Computed values

Within SevenNet-0 (machine-learned potential), CoNiCu in P3m1 is found to have an average volume per atom of 11.3 Å^3/atom.

Within PET-OMat-S (machine-learned potential), NpPt in Cmcm ((001) biaxial strain, ε = +1%) is found to have an average volume per atom of 22.7 Å^3/atom.

Within GGA-PBEsol, NiGa4 in P3_121 is found to have an average volume per atom of 15.8 Å^3/atom.

Within r²SCAN, V4CdO10 in Amm2 (under uniaxial strain of +1.5% in the [001] direction) is found to have an average volume per atom of 14.9 Å^3/atom.

Within MACE-MPA-0 (machine-learned potential), MoCu2 in I4/mmm is found to have an average volume per atom of 13.3 Å^3/atom.

Cs3RbNa2BiAs in P3m1 was studied in GGA-PBEsol, where its average volume per atom equals 41.5 Å^3/atom.

AgAlGeO4 in I-4 ((001) biaxial strain, ε = +2.4%) was studied in CHGNet 0.3.0 (machine-learned potential), where its average volume per atom equals 15.2 Å^3/atom.

Within HSE, La2AsPO8 in I-4 (under uniaxial strain of -1% in the [100] direction) is found to have an average volume per atom of 12.8 Å^3/atom.

ScSbSTe2 in Imm2 was studied in r²SCAN, where its average volume per atom equals 30.9 Å^3/atom.

Mg2Sc6N in Fm-3m was studied in HSE, where its average volume per atom equals 21.2 Å^3/atom.

Within optB88-vdW, SnZn7S7Se in P3m1 is found to have an average volume per atom of 22.1 Å^3/atom.

Within r²SCAN, vacancy-ordered double perovskite Rb2SeBr6 in Fm-3m (under uniaxial strain of +1.2% in the [111] direction) is found to have an average volume per atom of 33.5 Å^3/atom.